r2SCAN gives YPd3Au2 (Cmmm) an average volume per atom of 18.7 Å³ per atom.
MS1 gives HfTiNi2W2 (Imm2) an average volume per atom of 15.1 Å³ per atom.
revTPSS gives La2RuRhGe2 (P-4m2) an average volume per atom of 21.2 Å³ per atom.
r2SCAN predicts that YInGa (P3m1) (remark: doubtful: it relaxed to a cell whose proportions differ from the given one's by over 8%) has an average volume per atom of 23.5 Å³ per atom.